First-principles data

At the DD-PBE0 on HSE06 geometries level, a defect pair of magnesium incorporated on the boron sublattice and oxygen incorporated on the nitrogen sublattice in hexagonal BN (at the measured lattice, charge +1, spin 1/2, about Cs symmetry, nucleus: N with 3 B at 1.44 to 1.45 Å, 2.43 Å from the atom with the most spin, mean of 2 alike, the higher in isotropic coupling's size of 2 such) shows an isotropic part of the nitrogen-14 hyperfine tensor of 5.35 MHz, a ¹⁴N dipolar HFCC A_dip (A∥ = A_iso + 2A_dip) of 1.71 MHz, an e²Qq/h (¹⁴N) of 0.18 MHz and an atomic spin population (Voronoi partitioning) of 0.027 electrons.

According to PBEsol on HSE06 geometries, a defect pair of zinc incorporated on the aluminum sublattice and zirconium incorporated on the aluminum sublattice in AlN (charge +1, spin 1/2, about Cs symmetry, nucleus: N with 4 Al at 1.89 to 1.90 Å, 2.92 Å from the atom with the most spin) has an isotropic part of the nitrogen-14 hyperfine tensor of 1.75 MHz, a ¹⁴N dipolar HFCC A_dip (A∥ = A_iso + 2A_dip) of 2.72 MHz, an e²Qq/h (¹⁴N) of 0.33 MHz and an atomic spin population (Voronoi partitioning) of 0.052 electrons.

According to HSE06, a defect pair of lithium incorporated on the gallium sublattice and zinc incorporated on the gallium sublattice in GaN (charge -1, spin 1, about Cs symmetry, nucleus: N with 3 Ga at 1.95 Å and 1 Li at 2.28 Å, with the most spin) has an isotropic part of the nitrogen-14 hyperfine tensor of 13.2 MHz, a ¹⁴N dipolar HFCC A_dip (A∥ = A_iso + 2A_dip) of 17.9 MHz, an e²Qq/h (¹⁴N) of 4.39 MHz, an EFG asymmetry (V_xx − V_yy)/V_zz of 0.03, an atomic spin population (Voronoi partitioning) of 0.775 electrons and a s-orbital spin population in the atom's PAW sphere of 0.019 electrons.